{"compound": "SrLaTi2O6", "space_group": "I-42m", "system": "neutral Ti vacancy, 40-atom host supercell, chemical potentials taken from the elemental phases", "method": "DFT-HSE06", "remark": "doubtful: it includes the strain energy of another functional's geometry", "formation energy E_f [eV]": 2.58}
{"compound": "Yb2Sn", "space_group": "P63/mmc", "system": "neutral Xe interstitial defect, 36-site supercell, μ_Sn at the Sn-rich limit", "method": "SevenNet-l3i5 (machine-learned potential)", "formation energy E_f [eV]": 2.91}
{"compound": "HfSnSSe3", "space_group": "P3m1", "system": "neutral S-on-Se antisite (site 1 of 6), 36-atom cell, from the pure elements", "method": "r2SCAN+D3(BJ)+SOC", "remark": "doubtful: it includes the strain energy of another functional's geometry", "formation energy E_f [eV]": -0.25}
{"compound": "Ru7CoAl8", "space_group": "Cmmm", "system": "neutral Al vacancy (next to 8 Ru), 32-atom cell, from the pure elements", "method": "SevenNet-0 (machine-learned potential)", "formation energy E_f [eV]": 4.50}
{"compound": "Zr2Zn3Al3", "space_group": "Pmmm", "system": "neutral Zr antisite on the Zn site (next to 4 Al, 4 Zn and 4 Zr), 32-atom host supercell, chemical potentials taken from the elemental phases", "method": "BEEF-vdW", "remark": "doubtful: it includes the strain energy of another functional's geometry", "formation energy E_f [eV]": 1.47}
{"compound": "Ga4Al3N7", "space_group": "Cm", "system": "neutral N vacancy (site 5 of 7), 28-atom host supercell, chemical potentials taken from the elemental phases", "method": "DFT-PBEsol", "formation energy E_f [eV]": 4.07}
{"compound": "ordered Sn0.3Si0.7", "space_group": "Imm2", "system": "neutral Si vacancy (site 1 of 7), 30-site supercell, μ_Sn at the Sn-rich limit", "method": "DFT-r2SCAN", "formation energy E_f [eV]": 3.55}
{"compound": "ordered AlP0.4Sb0.6", "space_group": "I-4m2", "system": "neutral Cu interstitial defect, 50-atom host supercell, chemical potentials taken from the elemental phases", "method": "PET-OMat-S (machine-learned potential)", "formation energy E_f [eV]": 1.07}